DFT results

At the LDA+U level, Ge₃TiO₈ in C2/m (constrained to the Ge₃SiO₈ lattice) shows an electron effective mass of 1.30 m_e.
According to PW91, a 2D sheet of WMoTe₄ has an electron effective mass of 0.42 m_e.
At the GGA-PBE level, GeSi₇ in R3m shows an electron effective mass of 0.26 m_e.
At the GGA-PBEsol level, Na₂ZnO₂ in Ibam shows an electron effective mass of 0.29 m_e.
At the r2SCAN meta-GGA level, strontium aluminum niobate in P4/mmm (remark: doubtful) shows an electron effective mass of 0.44 m_e.
At the DFT-LDA level, HZO in P2₁/m ([100] axis strained uniaxially by -0.5%) shows an electron effective mass of 0.79 m_e.
At the GGA-PBE level, orthorhombic magnesium silicon nitride (biaxially strained by +0.5% in the (010) plane) shows an electron effective mass of 0.35 m_e.
According to GGA-PBE, Zn2As2O7 in C2/m has an electron effective mass of 0.27 m_e.
According to LAK, Sr₂HfZrO₆ in Fm3̄m (3 GPa) has an electron effective mass of 0.52 m_e.
According to MS2, Mo₂SSe₃ in P6̄m2 (biaxially strained by +0.75% in the (0001) plane) has an electron effective mass of 0.71 m_e.
At the GGA-PBE level, La₃ScO₆ in Cm (remark: doubtful) shows an electron effective mass of 2.86 m_e.
At the AM05 level, ScYAl₂O₆ in Imm2 shows an electron effective mass of 1.45 m_e.
According to GGA-PBE, rutile nickel fluoride in P4₂/mnm has an electron effective mass of 2.14 m_e.
According to PBE+D3(BJ), W2Se3Te in Imm2 (-1.5% biaxial strain in the (010) plane, other dimensions held) (remark: doubtful) has an electron effective mass of 0.40 m_e.
At the DFT-LDA level, cesium hexafluorozirconate in P3̄m1 (remark: doubtful) shows an electron effective mass of 3.57 m_e.
According to vdW-DF-cx, Mg₂SnGeO₆ in R3 has an electron effective mass of 0.31 m_e.
At the SCAN level, GeSi₃ in Cm shows an electron effective mass of 0.25 m_e.
At the r2SCAN meta-GGA level, LaScB₂O₆ in R3̄ ([112̄0] axis strained uniaxially by +1.5%) (remark: doubtful) shows an electron effective mass of 3.31 m_e.
At the DFT-LDA level, CuAlI₃Br in Cm (0.5 GPa) shows an electron effective mass of 0.56 m_e.
According to vdW-DF-C09, NaBa₂LaTi₄O₁₂ in P4/mmm (remark: doubtful) has an electron effective mass of 0.58 m_e.
At the GGA-PBE level, Rb₃AgO₂ in R3̄c shows an electron effective mass of 0.66 m_e.
According to GGA-PBEsol, magnesium metagermanate in Cm has an electron effective mass of 0.24 m_e.
At the DFT-LDA level, h-boron nitride in P6₃/mmc ([112̄0] axis strained uniaxially by +1%) shows an electron effective mass of 0.52 m_e.
According to r2SCAN meta-GGA, Ba₂ScNbO₆ in Pmm2 has an electron effective mass of 0.86 m_e.
At the GGA-PBE level, beta-sodium disulfide shows an electron effective mass of 0.50 m_e.
At the rSCAN level, SnPbSSe in R3m (remark: doubtful: the gap is so narrow that the bands may be inverted) shows an electron effective mass of 0.18 m_e.
At the revPBE+D3 level, wurtzite aluminum nitride in P6₃mc ([112̄0] axis strained uniaxially by -3%) shows an electron effective mass of 0.31 m_e.
According to r2SCAN meta-GGA, O3-NaRhO₂ in R3̄m has an electron effective mass of 0.90 m_e.
At the GGA-PBE level, CsAuLiCl3 in Ama2 shows an electron effective mass of 1.24 m_e.
At the r2SCAN meta-GGA level, Zn₇S₄Se₃ in R3m (biaxially strained by +0.8% in the (0001) plane) shows an electron effective mass of 0.16 m_e.
At the PBE+D3(BJ) level, AsTaBr₈ in P2/m shows an electron effective mass of 0.46 m_e.
According to GGA-PBEsol, BaSrZr2O6 in Amm2 has an electron effective mass of 0.58 m_e.